First-principles data

(Se6)(Te3Se3) (space group No. 146), (10-10) surface / r2SCAN+rVV10 / surface energy: 0.30 J m⁻²
lithium thiophosphate(010) (space group No. 33) / DFT-r2SCAN (remark: perhaps lowered by a distortion) / surface energy: 0.26 J m⁻²
Pb3Bi2Te6(110) (space group No. 12) / DFT-r2SCAN / surface energy: 0.18 J m⁻²
ZrNb7 (space group Im-3m), (321) surface / DFT-r2SCAN / surface energy: 2.25 J m⁻²